DFT results

With GGA-PBEsol, we obtain for Nb_3 cluster on monolayer WSe2 (most stable configuration found, no reaction with the surface) (remark: the same calculation in r2SCAN+rVV10 missed its lab check; the program warned about an electronic state; a cluster changed between flat and heaped in this method) an E_bind per atom, free-atom reference (positive = stable) of 4.43 eV.